DFT results

Within RPBE//rev-vdW-DF2, the reaction Ru(CH2C(CH)CH2)(C6H6)* → Ru(C6H6)* + CH2C(CH)CH2* on Ru(0001) is found to have an Ea from the adsorbed reactant of 0.29 eV.
Within optB88-vdW//rev-vdW-DF2, *BH2F → *BH2 + *F over Mo(111) (remark: the same calculation in rev-vdW-DF2 missed its lab check) is found to have an Ea from the adsorbed reactant of 0.09 eV and an apparent activation barrier, referenced to the gas-phase reactant of -1.72 eV.